an Au4InSi(100) slab (#2) (slab thickness = 13.4 Å) was studied in SG4 (remark: doubtful: the cells may differ in a second way, such as a distortion that only some of them made, so their differences needn't come from the stated change), where its work function equals 4.40 eV.
A (100)-cut slab of TiVAl2 (t_film ≈ 8 Å, surface ∥ parent {110}_tet, Tl replacing the outermost Al) was studied in DFT-LDA (remark: doubtful), where its work function equals 4.41 eV.
a NiCu5Al4(010) slab (#8) (slab thickness = 8.1 Å) was studied in WC, where its work function equals 4.53 eV.
Within DFT (PBEsol), an Y2ScIn2(100) slab (#127) (slab thickness = 11.7 Å) is found to have a work function of 3.36 eV.